| crystal | space group | case | theory | density of states within about 0.4 eV of the Fermi level [states/eV per atom] |
|---|---|---|---|---|
| CaHf3N4 | P63/mmc | Zr substituting for Hf (site 1 of 2), 5.56% Zr | HSE12s | 0.200 |
| Pt2Ni2Cu2Al9 | No. 156 | - | DFT-HSE06 | 0.160 |